Calculated properties

## the aqueous cleavage of the Zr-O bond of Zr(OH)F2-OZr(OH)3 (a cluster model of ZrO2) by HF with H3O⁺, 3 further explicit waters, etchant at 1 mol/L, its parts already together, a path on which the metal first binds the new group
B3LYP-D4/C-PCM results
remark: this method missed its lab check; the metal has fewer neighbors than in many solids, so may react far more easily than its film; the metal may hold too few waters; ωB97M-V's barriers on metals are below measured ones; forms with a further bridge, which can be much lower, were left out
Gibbs free energy increase at 25 °C between the two points that define the ωB97M-V barrier: 59.8 kJ mol⁻¹

## a-In–Ga–Zn–O with cation ratio In:Ga:Zn = 3:2:1, O atom (bonded to 3 In and 1 Zn at 2.07 to 2.20 Å), defect-free, quenched sample 6
DFT (r2SCAN) results
remark: such values missed their lab check; a learned potential made the glass
nuclear quadrupole coupling constant C_Q of ¹⁷O: 2.06 MHz
EFG asymmetry parameter η: 0.15

## the reaction HCOOH* → HCOO* + H* on Ru(0001) precovered with 1.9 (MeCp) per nm², 1.59 nm² cell
RPBE//rev-vdW-DF2 results
intrinsic activation energy of the surface step, from the adsorbed reactant: 0.19 eV
reverse activation barrier from the separately adsorbed products: 1.24 eV

## Si(111) covered with hydrogen except at the reacting site, band of the bend of SiH bonded to three Si (4 modes per cell) beside the reacting site before the step SiH2Cl2(g) → SiHCl2* + H* (at two neighbouring top atoms (bare Si and bare Si)), 1.2 nm² cell
r²SCAN+rVV10 results
lower end of the band's harmonic frequency range: 624 cm-1
highest harmonic normal-mode frequency within the band: 633 cm-1

## Sb_Si at the CoSi2(111)/Ti(0001) coincidence interface (Si-terminated CoSi2), one solute atom per 0.86 nm², matched at 7:12 surface cells, rotated by 10.9°, Ti strained by -2.2% and -2.2%
DFT (PBEsol) results
remark: the same calculation in r2SCAN missed its lab check; an idealized interface, with no sites tried inside the Ti; the partner has distorted; the fracture surfaces are metastable; the interface was relaxed in a higher electronic state; the conductor would break within itself first
Rice-Wang ΔW_sep per solute, solute retained on the cleaved Ti surface (< 0 embrittling): -1.64 eV

## polar o-phase (Pca21) HfO2 (101) film with 8 layers of metal ions and vacuum on both sides, polar axis c, with 1 × (OH⁻ added on the positive face and H⁺ added on the negative face) per 36 Å² cell
LDA on r²SCAN+rVV10 geometries results
remark: not checked against measurements; the bare film is only metastable
energy of reaction of the pristine film with H2O, per charge pair formed on its faces (negative if exothermic): -3.613 eV

## clean (110) surface of molybdenum, Si atom (in SiH2; bonded to 2 H, and to 4 Mo of the surface) of reacted SiH3Cl (split into SiH2 (on Mo), H (on Mo) and Cl (on Mo)), coverage 0.89 per nm²
PBEsol ΔSCF on r²SCAN+rVV10 geometries results
remark: not checked against measurements; other products may be lower
ΔBE(Si 2p3/2) vs. Si bonded to 3 H and Cl in SiH3Cl(g) (adsorbate-free surface work function added): -3.97 eV

## hexagonal germanium dioxide, F_O-V_Ge, charge 0, spin 1/2, about C1 symmetry, nucleus: O with 1 Ge at 1.77 Å, with the most spin
r²SCAN on HSE06 geometries results
¹⁷O CQ: -14.3 MHz
net spin within the atom's Voronoi cell: 0.931 electrons

## bond scission in adsorbed SiCl2F2 yielding SiClF2* + Cl* on the Ni/Si termination of NiSi(010) (Miller indices for b < a < c)
harmonic transition-state theory on optB88-vdW//rev-vdW-DF2 results
remark: the same calculation in rev-vdW-DF2 missed its lab check on barriers
log10 of the forward rate constant in s⁻¹ at 200 °C: 7.5
log10 of the forward rate constant in s⁻¹ at 300 °C: 8.3
log10 of the forward rate constant in s⁻¹ at 400 °C: 8.9
300 °C reverse rate constant per site at unit coverages, log10(k/s⁻¹): -0.4
log10 of the fraction of gas-phase collisions with the surface that lead to reaction at 300 °C: -4.5

## cubic Ir (iridium) (Fm-3m, #225), Mn_Ir + C_i defect complex, 108-site supercell, 3.37 Å apart, sharing 3 host neighbours, C beside 6 Ir
DFT (r2SCAN) results
d_min(C-Ir): 2.03 angstrom

## clean (110) surface of tantalum, C atom (in C3H9Si; bonded to 3 H and Si, and to Ta of the surface; one of 2 alike) of reacted SiMe3Cl (split into C3H9Si (on Ta) and Cl (on Ta)), coverage 0.81 per nm²
PBEsol ΔSCF on r²SCAN+rVV10 geometries results
remark: not checked against measurements; other products may be lower
C 1s core-level shift relative to C bonded to 3 H and Si in gas-phase SiMe3Cl (adsorbate-free surface's work function added): -1.33 eV

## bare Ag(111), ordered monolayer of the alcohol C4H10O (R-OH → RO* + ½ H2, R = butyl), 4.63 molecules per nm², 1 per cell
optB88-vdW on rev-vdW-DF2 geometries results
remark: this kind of calculation missed its lab check; such changes were mostly too negative; noisy by about 0.05 eV
WF shift vs. uncoated substrate: -0.83 eV

## CH2CHCH2 adsorbed on Si-terminated PtSi(011) (axes b < a < c) precovered with 15.8 Si per nm², 1.58 nm² cell
rev-vdW-DF2 results
remark: the surface itself rearranges; the search may have missed a lower arrangement of the layer
nearest surface Si distance from adsorbate C: 1.92 angstrom
longest C–H bond in the adsorbed species: 1.11 angstrom
r(C–C) within the adsorbate: 1.54 angstrom

## second transition state in the aqueous cleavage of the Si-N bond of SiH3-NHSiH3 (a cluster model of hydrogen-rich nitride or polysilazane) by H3PO4, 3 further explicit waters, etchant at 1 mol/L, associative path; at this point: Si-N breaks
ωB97M-V/SMD//B3LYP-D4 results
WBI(Si–N_leaving): 0.07
IAO atomic charge at the Si centre: 0.99 e
IAO partial charge of the leaving nitrogen atom: -1.02 e

## the gas-phase oxidative addition Ir(C2H4)Cp + CH4 → IrH(C2H4)(CH3)Cp
PBE0-D3(BJ)//ωB97X-D3(BJ) results
remark: the same calculation in ωB97M-V missed its lab check on activation energies
H(TS) − ΣH(isolated starting reactants) at 298 K for step 2 of 2 on the singlet path: -34.1 kJ mol⁻¹

## Ti substituting for Co at the Σ3 (112)[1-10] symmetric tilt grain boundary in fluorite CoSi2, one solute atom per 1.04 nm²
RPBE results
remark: not checked against measurements; the fracture surfaces are metastable
Rice-Wang change in work of separation per solute atom, solute at its most stable site on either fracture surface (negative if embrittling): -1.23 eV

## amorphous Ga-Zn-O with Ga:Zn = 1:1, O atom (bonded to 2 Ga and 2 Zn; to 2 Ga and 1 Zn without the defect; 2.78 Å from the defect) at interstitial H (charge -1; as H on metal; nearest metals Zn at 1.7 Å, Zn at 1.8 Å, Ga at 3.0 Å, Ga at 3.1 Å and Ga at 3.1 Å)
LAK on r²SCAN geometries results
remark: such values missed their lab check; a learned potential made the glass; usually not the lowest form at this charge
nuclear quadrupole coupling constant C_Q of ¹⁷O: 4.07 MHz

## MgZnSe2 (P-4m2), As on Zn's site, an ordered alloy
DD-RSH-CAM results
shortest As–Se bond length, q = +3: 2.34 angstrom
arsenic displacement from the lattice site in the +3 charge state: 0.01 angstrom
shortest As–Se bond length, q = +2: 2.47 angstrom
arsenic displacement from the lattice site in the +2 charge state: 0.01 angstrom
shortest As–Se bond length, q = +1: 2.56 angstrom
arsenic displacement from the lattice site in the +1 charge state: 0.02 angstrom

## amorphous In-Ga oxide (In:Ga = 1:1), Ga atom (bonded to 5 O at 1.88 to 1.97 Å), defect-free, quenched sample 7
DFT (r2SCAN) results
remark: such values missed their lab check; a learned potential made the glass
gallium-71 quadrupolar coupling C_Q: 12.7 MHz
EFG asymmetry parameter η: 0.32

## HfZrO4 (HZO) (Pc, #7), Al_Zr-W_Hf, an ordered alloy, in its lowest form at each charge
hybrid DFT (HSE06) results
remark: the supercell may bias an open shell's anisotropy; not checked against measurements
minimum eigenvalue of the elastic dipole tensor P(q = -1), electron chemical potential at the VBM (positive for a defect that expands the host): -12.3 eV
middle principal elastic dipole moment at charge -1, Fermi level at VBM (sign convention: positive expands the crystal): -9.4 eV
largest principal value of the elastic dipole tensor in charge state -1 with the Fermi level at the VBM (positive for lattice expansion): 1.4 eV

## hexagonal Os (osmium) (P63/mmc, #194), C at a vacancy trap site, C next to 5 Os, including the vacancy's formation, C taken from diamond
r²SCAN+rVV10 on rescaled r²SCAN geometries results
remark: not checked against measurements
solution energy without ZPE correction: 4.83 eV

## hydroxylated (0001) surface of wurtzite-type ZnO, bearing 5.6 bridging OH groups per square nanometre, reaction O-In(acac)2* + H2O → O-In(OH)(acac)* + Hacac (co-reactant's ligand exchange; following O-H* + In(acac)3 → O-In(acac)2* + Hacac; the grafted In is bonded to one O and one OH of the surface), 1.08 nm² cell
transition-state theory on rev-vdW-DF2//r²SCAN+rVV10 results
remark: r2SCAN+rVV10 missed its lab check on barriers; a lower path may exist; the polar slab has an unscreened field; the products lie above the transition state
log10 r (r in s⁻¹ per free site), from the gas phase at 1 Torr and 200 °C: 2.7
log10 r (r in s⁻¹ per free site), from the gas phase at 1 Torr and 300 °C: 2.5
log10 r (r in s⁻¹ per free site), from the gas phase at 1 Torr and 400 °C: 2.4
log10 of the rate constant in s⁻¹ from an intermediate at 100 °C: 1.9
log10 of the rate constant in s⁻¹ from an intermediate at 200 °C: 4.3
log10 of the rate constant in s⁻¹ from an intermediate at 300 °C: 5.9

## carbon interstitial (C_i) in the vicinity of the Al2O3–4H-SiC(0001) interface, 4.0 Å into the amorphous Al2O3 from interface 2, the C face, (000-1), of 4H-SiC against Al2O3, bonded to 1 Al + 2 O at charge +2, bonded to 5 Al at charge -4
hybrid DFT (HSE06) results
remark: one site in one model; its depth differs with its charge; this method missed its lab check
isotropic C-13 hyperfine coupling of the atom with the most spin at charge state -3: 95.9 MHz

## diffusion of the interstitial F along the coincidence interface of Si-terminated CoSi2(111) with β-Si3N4(0001), matched at 4:1 surface cells, rotated by 0°, Si3N4 strained by -1.2% and -1.2%
RPBE results
remark: the same calculation in r2SCAN missed its lab check; an idealized interface; some host atoms leave their sites in the lowest form; depends on the coverage, as the cell is narrow
defect formation energy at the boundary minus that of the same defect in bulk CoSi2: -1.59 eV

## tetragonal (P42/nmc) HfO2 with Sc on 3.12% of the cation sites and P on 3.12% of the cation sites, stress-free, one quasi-random Hf30ScPO64 cell
hybrid DFT (HSE06) results
remark: not checked against measurements; the tetragonal cell is distorted, and is tetragonal only on average
calculated bandgap energy (counting any defect levels): 6.23 eV

## hexagonal lanthanum oxide, Cu_La defect, charge 0, atom: O with 1 Cu at 1.90 Å and 5 La at 2.67 to 3.25 Å, 1.9 Å from the defect
r²SCAN ΔSCF results
remark: such values missed their lab check
O 1s core-level shift relative to the same site in the perfect crystal: 0.63 eV
ΔEB(O 1s) relative to the perfect-crystal O site average: 0.37 eV
initial-state O 1s binding-energy shift with respect to the corresponding site in the pristine crystal: 0.94 eV
core-hole screening component of the oxygen 1s XPS chemical shift vs. the same crystallographic site in the defect-free crystal: -0.31 eV

## reactant complex of the gas-phase oxidative addition Ir(EtCp)(CO) + HCl → IrH(EtCp)Cl(CO), triplet
r²SCAN-D4//ωB97X-D3(BJ) results
remark: not checked against measurements; strong spin-orbit coupling is left out
enthalpy at 298 K with respect to the infinitely separated reactants: -31.3 kJ mol⁻¹

## α-cristobalite SiO2(101) with 4.9 single silanols per nm², band of the rock of CH3 bonded to C (the lower in wavenumber of 2 such; 2 modes per cell) at the reacting site after the step O-H* + Hf(MeCp)2Me(OMe) → O-Hf(MeCp)2Me* + MeOH, 1.6 nm² cell
r²SCAN+rVV10 results
remark: the product may have lower forms
assigned motion's contribution to the vibrational band: 67 %

## InP (indium phosphide), Si_In-V_P, charge +1, spin 1/2, about Cs symmetry, nucleus: P with 4 In at 2.54 to 2.59 Å, 6.62 Å from the atom with the most spin, mean of 2 alike
r²SCAN on HSE06 geometries results
remark: the isotropic part lacks core polarization
isotropic hfcc a(³¹P): 52.6 MHz
³¹P anisotropic hyperfine coupling constant b (A∥ = a + 2b): 5.63 MHz

## reaction Ru(C6H6)(chd)* → Ru(chd)* + C6H6* on Al-terminated RuAl(100) precovered with 22.3 Ru per nm², 1.61 nm² cell, chd: 1,3-cyclohexadiene
rev-vdW-DF2 results
remark: the saddle has no imaginary mode on a rigid slab; the program warned about an electronic state; the search may have missed a lower arrangement of the layer; an earlier saddle may be higher
Ru-C bond length in the transition state (breaking bond): 3.02 angstrom
q_ads(TS), net Bader charge: -0.75 e
ZPVE correction to the forward barrier height: 0.05 eV

## ligand substitution [Cd(C2H8N2)(H2O)4]²⁺ + C2H8N2 ⇄ [Cd(C2H8N2)2(H2O)2]²⁺ + 2 H2O in aqueous medium, ligand, in any protonation state: ethylenediamine
PBE0-D3(BJ)/SMD//B3LYP-D4 with 12 explicit outer waters results
remark: the same calculation in ωB97M-V/SMD missed its lab check; the method's mean absolute error on like measurements is 3.3 log units; a structure keeps a stray imaginary mode
log K for binding at 25 °C: 8.4

## defect complex of an oxygen vacancy and an added fluorine atom near the a-HfO2/a-Al2O3 heterointerface, 5.0 Å into the amorphous Al2O3 from interface 1
hybrid DFT (HSE06) results
remark: one site in one model; includes a wider rearrangement of the stack; a lower state of another sort isn't counted; an unsure charge correction; a lower structure may be missing; not checked against measurements
passivation energy with respect to molecular F2 for EF at midgap of amorphous HfO2 (exothermic < 0): -4.99 eV
energy change on passivation from HF, evolving 1/2 H2, with the Fermi level at midgap of amorphous HfO2 (exothermic < 0): -2.09 eV